Calculated properties

We ran PBEsol on r2SCAN geometries on Fe migration by the vacancy mechanism in MoC (P-6m2) (on Mo's site, paired with a vacancy of Mo) (remark: the same calculation in r2SCAN missed its lab check) and found that its diffusion activation energy at constant vacancy concentration is 3.09 eV.